First-principles data

formula; system; method; remark; d_min(O–Zr) [Å]; maximum O–Zr bond length [Å]; d(O–W_ads) [Å]
clean (-111) face of ZrO2 in the monoclinic phase; "surface O atom (bonded to 2 Zr, and to W of the adsorbate; 0.1 Å below the adsorbate-free surface's top heavy atom) beside the adsorbed product of the step WF5* → WF4* + F* (earlier: WF6 dissociates at its bond to F), coverage 0.75 per nm²"; r2SCAN+rVV10; the product may have lower forms; 2.15; 2.31; 1.90